Computed values

Zr$_5$Ti$_5$Ge$_6$ [Amm2], neutral vacant Zr site (next to 5 Ge, 5 Ti and 5 Zr), 32-atom simulation cell by HSEsol -> density of states within about 0.4 eV of the Fermi level 0.429 states/eV per atom